non-crystalline In–Ga–Zn oxide with [In]:[Ga]:[Zn] = 2:1:1, O atom (bonded to 1 Ga and 2 Zn; 3.57 Å from the defect) at interstitial H (charge -1; as a hydroxyl; nearest metals Zn at 2.4 Å, Zn at 2.4 Å, Ga at 2.8 Å, In at 2.9 Å and Ga at 3.0 Å) by HSE06 on r2SCAN geometries (remark: such values missed their lab check; a learned potential made the glass; it may ionize in a larger cell; metals trap two of the electrons, and in HSE06 such forms are almost never as stable as charge +1) → C_Q (e²qQ/h) of ¹⁷O 4.08 MHz
H-terminated Si(100)-(2×1) with one H per dimer atom, reaction Si-H* + Al(OiPr)3 → Si-Al(OiPr)2* + iPrOH (ligand exchange on a hydrogen-ended surface), cell area 1.18 nm² by transition-state theory on HSE06-D3(BJ)//r2SCAN+rVV10 with a ωB97M-V cluster correction (remark: not checked against measurements; crowded by its periodic images; the products lie above the transition state) → decadic logarithm of the unimolecular rate constant (s⁻¹) for reaction of the adsorbed complex at 100 °C -1.3, decadic logarithm of the unimolecular rate constant (s⁻¹) for reaction of the adsorbed complex at 200 °C 1.7, decadic logarithm of the unimolecular rate constant (s⁻¹) for reaction of the adsorbed complex at 300 °C 3.7, decadic logarithm of the unimolecular rate constant (s⁻¹) for reaction of the adsorbed complex at 400 °C 5.1
amorphous In-Zn oxide (In:Zn = 1:2), O atom (neighbours Zn at 1.87 Å (which has 4 O), Zn at 2.06 Å (4 O), In at 2.17 Å (6 O), Zn at 2.18 Å (4 O); 2.55 Å from the defect) at interstitial H (charge -1; as H on metal; nearest metals Zn at 1.6 Å, Zn at 1.7 Å, In at 2.8 Å, Zn at 2.8 Å and Zn at 3.3 Å) by HSE06 ΔSCF on r2SCAN geometries (remark: not checked against measurements; a learned potential made the glass; usually not the lowest form at this charge; without the cell's charged background, about 0.2 eV higher per unit of positive charge) → EB(O 1s) − ⟨EB(O 1s, defect-free film)⟩ -0.31 eV
As_Si substituent at a Si dangling-bond site with three N back-bonds near the Si3N4/polar-Al0.25Ga0.75N interfaces, depth 1.0 Å in a-Si3N4 from interface 2 with the N face (000-1) of Al0.25Ga0.75N by r²SCAN (remark: one site in one model; one charge is only metastable; the glass itself may hold the carrier; includes a wider rearrangement of the stack; the same calculation in HSE06 missed its lab check) → ε(+1/0) − E_VBM, Al0.25Ga0.75N 0.13 eV, ε(-1/-2) − E_VBM, Al0.25Ga0.75N 3.10 eV